- Nb2Rh2TlSb (I-42d): PET-OMAD-S (machine-learned potential) E_f -0.30 eV atom⁻¹
- Mg4 Pt2 Sr1 Y1 (Amm2, orthorhombic), +2% uniaxial deformation along [100], cell otherwise fixed: BEEF-vdW computed electronic band gap 0.00 eV
- MoNi5 (Cmmm): SevenNet-0 (machine-learned potential) E_f -0.12 eV atom⁻¹
- Co2 Cu3 Ni2 (Imm2, orthorhombic), uniaxially strained by -1.5% along [001]: GGA-PBEsol atomic volume 10.7 Å³/atom
- In3GeN (Pm-3m), at 12 GPa: GGA-PBEsol DOS within ~0.2 eV of EF 0.197 states/eV per atom
- C16H12O2Se9 (P-1, triclinic): DFT-LDA (remark: doubtful: it includes the strain energy of another functional's geometry) E_f 0.11 eV atom⁻¹
- γ′-NbCo3, +1.6% uniaxial deformation along [001], cell otherwise fixed: N12 DOS within ~0.2 eV of EF 1.032 states/eV per atom, average Fermi velocity 2.521 10⁵ m/s, energy difference ΔE with respect to the unstrained lattice 2.747 meV per atom, σ (uniaxial, tension positive) 5.843 GPa
- Pt4 S4 Se6 Ti1 (P3m1, trigonal), sheared by +6.75% between the [1-100] and [0001] axes: r2SCAN+D3(BJ) computed electronic band gap 0.00 eV
- Hf3 S5 Se3 Zr1 (P3m1, trigonal): r2SCAN+D3(BJ) atomic volume 23.3 Å³/atom
- Cd1 Hg2 Mg1 Te4 (Pmm2, orthorhombic): r²SCAN computed direct band gap 0.640 eV
- NiAg2Cu4 (R3m): PET-OMat-S (machine-learned potential) (remark: without LO-TO splitting) top zone-centre optical mode 256 cm^-1
- Ga7 N5 P2 (R3m, rhombohedral): optPBE-vdW (remark: doubtful: it includes the strain energy of another functional's geometry) E_f -0.30 eV atom⁻¹
- Se8 Ta1 V2 W1 (Imm2, orthorhombic), NSP calculation: rVV10 DOS within ~0.4 eV of EF 0.681 states/eV per atom, energy relative to the ferromagnetically initialized configuration 79.07 meV per V atom
- Hg1 Mg1 Zr1 (P4/nmm, tetragonal): DFT-LDA DOS within ~0.2 eV of EF 0.575 states/eV per atom
- Be2 Hf1 (P6/mmm, hexagonal), uniaxially strained by +1.5% along [11-20]: r²SCAN DOS within ~0.2 eV of EF 0.490 states/eV per atom, average Fermi velocity 5.508 10⁵ m/s, energy difference ΔE with respect to the unstrained lattice 2.090 meV per atom, σ (uniaxial, tension positive) 3.558 GPa
- BaMnSb2O8 (C2/m): r²SCAN (remark: doubtful) conduction-band effective mass 1.19 m_e
- Co1 Fe1 V2 (P4/mmm, tetragonal): SCAN DOS within ~0.2 eV of EF 0.951 states/eV per atom, average Fermi velocity 2.429 10⁵ m/s, spin polarisation in the vicinity of the Fermi level 58.70 %, highest spin moment of any atom 1.537 μB
- Al4 Ga3 In1 N8 (R3m, rhombohedral): HSE computed electronic band gap 2.51 eV
- CsRb2ReO4 (P-421m): r²SCAN atomic volume 22.2 Å³/atom
- Ba2 Nb1 O6 Sc1 (Amm2, orthorhombic), (010)-plane biaxial strain: -4.5%, cell clamped out of plane: PET-OMat-S (machine-learned potential) energy difference ΔE with respect to the unstrained lattice 61.45 meV per atom, avg. in-plane stress (+ = tension) -16.99 GPa
- Sm4SbSe3 (I4/mmm), -2% biaxial strain in the (001) plane: HISS (remark: doubtful: the cells may be in different spin or electronic states, so their differences needn't come from the stated change) magnetization M 2.88 μ_B/atom
- Np1 O5 S1, two-dimensional crystal, +3.6% in-plane biaxial strain: HISS E_vac − E_CBM 4.99 eV
- Ta5Nb2 (I4/mmm), -3% biaxial strain in the (001) plane: GGA-PBEsol energy difference ΔE with respect to the unstrained lattice 29.17 meV per atom, avg. in-plane stress (+ = tension) -8.740 GPa
- Ni1 Ti8 (I4/mmm, tetragonal): SOGGA DOS within ~0.2 eV of EF 1.835 states/eV per atom